Computed values

* CaC2 (I4/mmm), (001) facet, 6.3 Å thin film: LDA (remark: doubtful: it includes the strain energy of another functional's geometry) surface energy per unit area 0.91 J m⁻²
* Al2PSb (P3m1), (11-20) facet, 14.3 Å thin film: LDA (remark: doubtful: it includes the strain energy of another functional's geometry) surface energy per unit area 0.59 J m⁻²
* CdHgTe2 (Pmc2_1), (110) facet, 11.9 Å thin film: r²SCAN+D4 (remark: doubtful: it includes the strain energy of another functional's geometry) surface energy per unit area 0.25 J m⁻²
* fcc Ru, (111) facet, 15.2 Å thin film: PBEsol surface energy per unit area 2.81 J m⁻²
* L12 TiPt3 (Pm-3m), (111) surface, 9.0 Å film: PET-OMAD-S (machine-learned potential) surface energy per unit area 1.79 J m⁻²
* AgAsO2 (C2), (001) facet, 18.9 Å thin film: r2SCAN (remark: doubtful: it includes the strain energy of another functional's geometry) surface energy per unit area 0.36 J m⁻²
* bcc Fe, (110) facet, 13.8 Å thin film: MEAM (force field) surface energy per unit area 2.35 J m⁻²; vs measured: Fe (Im-3m): mean surface energy 2.1 J/m² (generally measured just below the melting point)
* MgPbO2 (P4/nmm), (100) facet, 9.6 Å thin film: r2SCAN (remark: doubtful: it includes the strain energy of another functional's geometry) surface energy per unit area 0.76 J m⁻²
* ferroelectric NaNO2, (010) facet, 13.5 Å thin film: MACE-MPA-0+D3(BJ) (machine-learned potential) surface energy per unit area 0.56 J m⁻²
* RuIrO4 (Cmmm), (010) surface, 6.3 Å film: r2SCAN surface energy per unit area 1.52 J m⁻²
* NaSbTe2 (P3m1), (11-20) facet, 10.4 Å thin film: r2SCAN (remark: doubtful: it includes the strain energy of another functional's geometry) surface energy per unit area 0.06 J m⁻²
* CuTe (Fm-3m), (110) facet, 7.6 Å thin film: PET-MAD-S 1.6 (machine-learned potential) surface energy per unit area 0.46 J m⁻²